DFT results

Task: estimate the GAM result for PdPtSi4 (Fdd2) (remark: doubtful: it relaxed to a cell whose proportions differ from the given one's by over 8%).
Answer: computed E<sub>g</sub> 0.00 eV

Task: estimate the HISS result for a sheet of Zr<sub>3</sub>VTe<sub>8</sub> (R-3m) (layer count 1).
Answer: computed E<sub>g</sub> 0.00 eV

Q: What does HSE06 give for Mn<sub>3</sub>Rh(111) surface (Pm-3m) (film thickness 10.3 Å)?
A: The computed E<sub>g</sub> is 0.00 eV.

Q: What does HSE06 give for NaAlSe<sub>2</sub>(100) surface (I4/mcm) (film thickness 11.3 Å)?
A: The computed E<sub>g</sub> is 3.31 eV.

Task: estimate the HSE06 result for K<sub>5</sub>AuO<sub>2</sub>Te (P4/mmm).
Answer: computed E<sub>g</sub> 2.47 eV

Q: What does PBEsol give for Sc<sub>3</sub>Zr<sub>3</sub>MnSb<sub>2</sub> (P-62m) (remark: doubtful: it relaxed to a cell whose proportions differ from the given one's by over 8%)?
A: The computed E<sub>g</sub> is 0.00 eV.

Task: estimate the GW (G₀W₀@r2SCAN) result for MgNiO<sub>3</sub> (R-3).
Answer: computed E<sub>g</sub> 2.85 eV

Task: estimate the HSE06+D3(BJ) result for As<sub>3</sub>PTe<sub>6</sub> (Cm).
Answer: computed E<sub>g</sub> 0.30 eV

Q: What does HSE06 give for Zn<sub>3</sub>Cd<sub>3</sub>S<sub>2</sub>SeTe<sub>3</sub> (Cm)?
A: The computed E<sub>g</sub> is 1.54 eV.

Task: estimate the HSE12 result for the (110) surface of RhPd4Ni4 (I4/mmm) (11.2 Å film).
Answer: computed E<sub>g</sub> 0.00 eV

Q: What does r2SCAN give for Tl2HfCl4Br2 (C2/m)?
A: The computed E<sub>g</sub> is 3.89 eV.

Q: What does r2SCAN give for Sc<sub>6</sub>Zn<sub>5</sub>Si(010) surface (Cmmm) (film thickness 7.0 Å)?
A: The computed E<sub>g</sub> is 0.00 eV.

Task: estimate the WC result for a (001) film of manganese disilicide (approx. thickness 15 Å, Au instead of the outermost Si).
Answer: computed E<sub>g</sub> 0.00 eV

Task: estimate the PBEsol result for diyttrium trisulfide(010) surface (Pnma) (film thickness 5.7 Å).
Answer: computed E<sub>g</sub> 1.82 eV
In experiments on bulk Y2S3 (monoclinic, P21/m), the band gap is 2.58 eV.

Task: estimate the HISS result for the (010) surface of TiV2C2 (Immm) (4.0 Å film).
Answer: computed E<sub>g</sub> 0.00 eV

Q: What does HSE06 give for YZn<sub>2</sub>Ga<sub>2</sub>(100) surface (I4/mmm) (film thickness 8.1 Å)?
A: The computed E<sub>g</sub> is 0.00 eV.